Simulation summary

| Crystal | Method | Remark | Result |
|---|---|---|---|
| VP(10-10) [P6_3/mmc]/CdTe(110) [F-43m] interface | r2SCAN+rVV10 with HSE06 band edges | this method failed a lab check: a barrier's change between two metals on one substrate | electron barrier 0.367 eV; hole barrier 0.924 eV |
| HgF2(100) [Fm-3m] deposited on BN(100) [F-43m] | r2SCAN+rVV10 | - | work of separation 3.80 J/m²; shortest distance across 1.47 Å; interface dipole -0.357 eV |